{"formula": "amorphous HfO2 surface with an OH density of 6.7 nm⁻²", "case": "reaction [C11H19O2]* + HfCl4 → Cl* + [C11H19O2]HfCl3* at a full inhibitor layer of 2,2,6,6-tetramethyl-3,5-heptanedione (enol) (bound by Hthd + OH* → C11H19O2* + H2O; 1.7 per nm²), 1.19 nm² cell", "xc": "r²SCAN+rVV10", "remark": "an unconfirmed saddle; one patch of a glass that a learned potential made", "Bader charge of the reacting O atom at the transition state [e]": -1.30, "Bader charge of the reacting Cl atom at the transition state [e]": -0.67}
{"formula": "amorphous SiO2 surface with an OH density of 4.1 nm⁻²", "case": "reaction O-[C5H13O2Si]* + MoCl5 → O-MoCl4* + [C5H13O2Si]Cl at a full inhibitor layer of trimethoxy(propyl)silane (bound by Si(nPr)(OMe)3 + H* → SiC5H13O2* + CH4O; 2.8 per nm²), 1.45 nm² cell", "xc": "r²SCAN+rVV10", "remark": "an unconfirmed saddle; one patch of a glass that a learned potential made; the slab has a lower form", "Bader charge of the reacting O atom at the transition state [e]": -1.42, "Bader charge of the reacting Si atom at the transition state [e]": 3.17, "Bader charge of the reacting Mo atom at the transition state [e]": 2.23, "Bader charge of the reacting Cl atom at the transition state [e]": -0.51}
{"formula": "Ru (0001), bare", "case": "reaction RuO4 → RuO3* + O* at a full inhibitor layer of acetylacetone (enol) (bound by Hacac → C5H7O2* + ½ H2; 2.5 per nm²), 1.57 nm² cell", "xc": "r²SCAN+rVV10", "remark": "the inhibitors move aside, over an unknown barrier", "Bader charge of the reacting O atom at the transition state [e]": -0.96}
{"formula": "non-crystalline Si3N4 with 4.3 surface NH2 and 4.3 surface NH per square nanometer", "case": "reaction [C2F3O2]* + Ru(tmm)(CO)3 → [C2F3O2]Ru(tmm)(CO)2* + CO (Ru(tmm)(CO)3 = tricarbonyl(trimethylenemethane)ruthenium) at a full inhibitor layer of CF3COOH (bound by CF3COOH + NH2* → C2O2F3* + NH3; 3.4 per nm²), less one molecule per cell,, 1.16 nm² cell", "xc": "r²SCAN+rVV10", "remark": "an unconfirmed saddle; one patch of a glass that a learned potential made; the slab has a lower form", "Bader charge of the reacting O atom at the transition state [e]": -1.20, "Bader charge of the reacting Ru atom at the transition state [e]": 0.88, "Bader charge of the reacting C atom at the transition state [e]": 1.16}
{"formula": "bare Rh(111) facet", "case": "reaction H2O → OH* + H* (dissociative adsorption), 0.99 nm² cell", "xc": "r²SCAN+rVV10", "remark": "r2SCAN+rVV10's magnetism here may be an artefact", "Bader charge of the reacting O atom at the transition state [e]": -0.99, "Bader charge of the reacting H atom at the transition state [e]": 0.12}
{"formula": "Pt (111), bare", "case": "reaction [C2H5O]* + Ru(tmm)(CO)3 → [C2H5O]Ru(tmm)(CO)2* + CO (Ru(tmm)(CO)3 = tricarbonyl(trimethylenemethane)ruthenium) at a full inhibitor layer of ethanol (bound by EtOH → C2H5O* + ½ H2; 4.2 per nm²), 1.67 nm² cell", "xc": "r²SCAN+rVV10", "remark": "an unconfirmed saddle; the reference layer relaxed to a lower form", "Bader charge of the reacting O atom at the transition state [e]": -1.15, "Bader charge of the reacting Ru atom at the transition state [e]": 0.87, "Bader charge of the reacting C atom at the transition state [e]": 1.11}
{"formula": "amorphous Al2O3 with 7.2 OH per nm²", "case": "reaction O-H* + Ru(EtCp)2 → O-Ru(EtCp)* + EtCpH (Ru(EtCp)2 = bis(ethylcyclopentadienyl)ruthenium) at a full inhibitor layer of bis(dimethylamino)dimethylsilane (bound by SiMe2(NMe2)2 + H* → SiC4H12N* + C2H7N; 1.8 per nm²), less one molecule per cell,, 1.11 nm² cell", "xc": "r²SCAN+rVV10", "remark": "an unconfirmed saddle; one patch of a glass that a learned potential made; the slab has a lower form", "Bader charge of the reacting O atom at the transition state [e]": -1.65, "Bader charge of the reacting H atom at the transition state [e]": 0.17, "Bader charge of the reacting Ru atom at the transition state [e]": 0.78, "Bader charge of the reacting C atom at the transition state [e]": -0.07}
{"formula": "fluorinated rutile SnO2(110), with 4.7 terminal F and 4.7 bridging F per nm²", "case": "etch step *SnF + *O + HF(g) + HF(g) → *SnF-F + *O-H + HF(g) (HF splitting its H-F bond over SnF and O, with a second HF as the proton's relay), 1.29 nm² cell", "xc": "r²SCAN+rVV10", "remark": "sensitive to the slab's thickness; the saddle covers only a later part of the step; charges from the smooth valence density", "Bader charge of the reacting O atom at the transition state [e]": -1.29, "Bader charge of the reacting Sn atom at the transition state [e]": 2.60}
{"formula": "amorphous Ta2O5 surface with an OH density of 4.7 nm⁻²", "case": "reaction O-H* + HfCl4 → O-HfCl3* + HCl at a full inhibitor layer of butanethiol (bound by BuSH + OH* → C4H9S* + H2O; 3.1 per nm²), less one molecule per cell,, 1.27 nm² cell", "xc": "r²SCAN+rVV10", "remark": "an unconfirmed saddle; one patch of a glass that a learned potential made; the slab has a lower form", "Bader charge of the reacting O atom at the transition state [e]": -1.24, "Bader charge of the reacting H atom at the transition state [e]": 0.46, "Bader charge of the reacting Hf atom at the transition state [e]": 2.49, "Bader charge of the reacting Cl atom at the transition state [e]": -0.48}
{"formula": "amorphous TiO2 with 4.1 OH per nm², carrying the product of O-H* + Ru(EtCp)2 → O-Ru(EtCp)* + EtCpH", "case": "reaction Ru(EtCp)* + H2 → RuH(EtCp)* + H* (with that H on an atom that held the fragment), 1.46 nm² cell", "xc": "r²SCAN+rVV10", "remark": "one patch of a glass that a learned potential made", "Bader charge of the reacting O atom at the transition state [e]": -1.00, "Bader charge of the reacting Ru atom at the transition state [e]": 0.69}
{"formula": "Cu native-oxide surrogate, Cu2O(100) with 5.6 bridging OH per square nanometer", "case": "reaction C3H9OSi* + H2 → C3H10OSi + H* at a full inhibitor layer of (dimethylamino)trimethylsilane (bound by SiMe3(NMe2) + H* → SiC3H9* + C2H7N; 2.8 per nm²), 1.43 nm² cell", "xc": "r²SCAN+rVV10", "Bader charge of the reacting O atom at the transition state [e]": -1.45}
{"formula": "amorphous WO3 surface bearing 4.1 OH groups per square nanometer, a model of the native oxide on W metal", "case": "reaction [C4H9O3P]H* + Ru(EtCp)2 → [C4H9O3P]Ru(EtCp)* + EtCpH (Ru(EtCp)2 = bis(ethylcyclopentadienyl)ruthenium) at a full inhibitor layer of butylphosphonic acid (bound by BuPO3H2 + OH* → PC4H10O3* + H2O; 1.4 per nm²), less one molecule per cell,, 1.46 nm² cell", "xc": "r²SCAN+rVV10", "remark": "one patch of a glass that a learned potential made", "Bader charge of the reacting O atom at the transition state [e]": -1.44, "Bader charge of the reacting H atom at the transition state [e]": 0.51, "Bader charge of the reacting Ru atom at the transition state [e]": 0.73, "Bader charge of the reacting C atom at the transition state [e]": -0.20}